First-principles data

Formula; Case; Theory; Remark; Initial-state Ga 1s core-level binding energy shift relative to the Ga average in the defect-free film [eV]; Initial-state Ga 1s core-level binding energy shift relative to the same atom in the defect-free structure [eV]
amorphous InGaZnO4 of low density (4.75 g/cm³); "Ga atom (bonded to 4 O; 2.68 Å from the defect) at interstitial H (charge +1; as a hydroxyl; nearest metals Ga at 2.5 Å, Ga at 2.7 Å, In at 2.8 Å, Ga at 3.3 Å and Ga at 3.9 Å)"; r2SCAN meta-GGA; "not checked against measurements; a learned potential made the glass; includes a lasting rearrangement of the glass; without the cell's charged background, about 0.2 eV higher per unit of positive charge; with the core hole its sign may differ"; 0.54; -0.07